First-principles data

Compound  Case  Functional  Remark  Result
a free-standing (101) film of 8 cation layers cut from polar orthorhombic (Pca21) HfO2  polar axis c, with 5 H2O taken up on each face per 36 Å² cell  r²SCAN+rVV10  not checked against measurements  (d_1,2 − d_bulk)/d_bulk for cation planes numbered from the +P face -8.1 %; (d_2,3 − d_bulk)/d_bulk for cation planes numbered from the +P face 2.4 %; (d_3,4 − d_bulk)/d_bulk for cation planes numbered from the +P face 1.6 %; (d_4,5 − d_bulk)/d_bulk for cation planes numbered from the +P face 1.1 %; (d_5,6 − d_bulk)/d_bulk for cation planes numbered from the +P face 1.3 %; (d_6,7 − d_bulk)/d_bulk for cation planes numbered from the +P face 0.8 %
10-cation-layer free-standing (0001) slab of hexagonal wurtzite ZnO (P63mc)  2×2 slab model with a 36 Å² cross section, F⁻/H⁺ added to the positive/negative side, 2 per side  r²SCAN+rVV10  not checked against measurements  (d_1,2 − d_bulk)/d_bulk for cation planes numbered from the +P face 0.1 %; (d_2,3 − d_bulk)/d_bulk for cation planes numbered from the +P face 0.2 %; (d_3,4 − d_bulk)/d_bulk for cation planes numbered from the +P face 0.3 %; (d_4,5 − d_bulk)/d_bulk for cation planes numbered from the +P face 0.3 %; (d_5,6 − d_bulk)/d_bulk for cation planes numbered from the +P face 0.3 %; (d_6,7 − d_bulk)/d_bulk for cation planes numbered from the +P face 0.2 %
free-standing α-PbO2-type (Pbcn) GeO2(001) slab with 6 cation layers  2 HF adsorbed per side per 46 Å², (2×1) surface unit cell, indices of the 4.3 × 5.3 × 4.8 Å bulk cell  r²SCAN+rVV10  not checked against measurements  bulk-referenced out-of-plane strain between cation planes 1 and 2 (labeled from the surface, two-face average) 0.2 %; bulk-referenced out-of-plane strain between cation planes 2 and 3 (labeled from the surface, two-face average) 0.3 %; bulk-referenced out-of-plane strain between cation planes 3 and 4 (labeled from the surface, two-face average) 0.0 %
free-standing (111) slab of polar orthorhombic (Pca21) Hf0.5Zr0.5O2 with 10 cation layers  polar axis along c, alternating Hf and Zr planes, clean surfaces  r²SCAN+rVV10  this method missed its lab check  (d_1,2 − d_bulk)/d_bulk for cation planes numbered from the +P face 0.1 %; (d_2,3 − d_bulk)/d_bulk for cation planes numbered from the +P face 0.5 %; (d_3,4 − d_bulk)/d_bulk for cation planes numbered from the +P face 0.5 %; (d_4,5 − d_bulk)/d_bulk for cation planes numbered from the +P face 0.5 %; (d_5,6 − d_bulk)/d_bulk for cation planes numbered from the +P face 0.5 %; (d_6,7 − d_bulk)/d_bulk for cation planes numbered from the +P face 0.5 %
6-cation-layer free-standing (0001) slab of hexagonal wurtzite GaN (P63mc)  2×2 supercell, 2 NH2⁻ adsorbed on the positive surface and as many H⁺ on the negative surface per 35 Å² cell  r²SCAN+rVV10  not checked against measurements  (d_1,2 − d_bulk)/d_bulk for cation planes numbered from the +P face -0.5 %; (d_2,3 − d_bulk)/d_bulk for cation planes numbered from the +P face -0.3 %; (d_3,4 − d_bulk)/d_bulk for cation planes numbered from the +P face -0.6 %; (d_4,5 − d_bulk)/d_bulk for cation planes numbered from the +P face -0.6 %; (d_5,6 − d_bulk)/d_bulk for cation planes numbered from the +P face -0.4 %